TaMo3 (I4/mmm) was studied in EAM (force field), where its volume equals 16.1 Å³/atom.